Calculated properties

We ran r²SCAN+rVV10 on the (110) surface of Hf2TiO6 (Pbcn) (remark: perhaps lowered by a distortion) and found that its surface energy γ is 1.58 J/m².